C6Cs2Nb6Sn4Zr3 in R-3
functional: r²SCAN
shear modulus μ: 31 GPa
modulus of elasticity in tension: 75 GPa